Crystal & Space group & System & Theory & Remark & Result \\
\hline
α-Al2O3 & R-3c & Cl on O's site next to Ga on Al's site, charge 0, spin 1/2, about C1 symmetry, nucleus: Cl with 3 Al at 2.13 to 2.23 Å and 1 Ga at 2.43 Å, part of the defect, 2.43 Å from the atom with the most spin & DD-PBE0 on HSE06 geometries & this charge is never the stable one; the sign means little, as η is near 1 & ³⁵Cl nuclear quadrupole coupling constant e²qQ/h 14.2 MHz \\
monoclinic ZrO$_2$ & - & defect pair of niobium on the zirconium site and chlorine on the oxygen site (Nb$_{Zr}$–Cl$_{O}$), charge -1, spin 1/2, on the O site with 3 Zr at a mean 2.09 Å, about C1 symmetry, nucleus: Cl with 1 Nb at 2.39 Å, 2 Zr at 2.45 to 2.61 Å and 3 O at 2.64 to 2.72 Å, part of the defect, 2.39 Å from the atom with the most spin & PBEsol on HSE06 geometries & - & ³⁵Cl nuclear quadrupole coupling constant e²qQ/h 12.1 MHz; Voronoi spin population of the atom 0.028 electrons \\
4H-SiC & - & defect pair of phosphorus on the carbon site and chlorine on the carbon site (P$_{C}$–Cl$_{C}$), 4H polytype, charge -1, spin 1/2, on the hexagonal site of C and the quasi-cubic site of C, about C1 symmetry, nucleus: Cl with 2 Si at 2.13 to 2.38 Å, part of the defect, 2.38 Å from the atom with the most spin & r2SCAN on HSE06 geometries & probably depends on the cell's size & ³⁵Cl nuclear quadrupole coupling constant e²qQ/h -21.8 MHz; Voronoi spin population of the atom 0.021 electrons \\
diamond cubic Si & Fd-3m & Cl on Si's site, charge 0, spin 1/2, about C1 symmetry, nucleus: Cl with 1 Si at 2.15 Å, part of the defect, 3.02 Å from the atom with the most spin & r2SCAN on HSE06 geometries & may be spin-contaminated & ³⁵Cl nuclear quadrupole coupling constant e²qQ/h -29.7 MHz; Voronoi spin population of the atom 0.058 electrons \\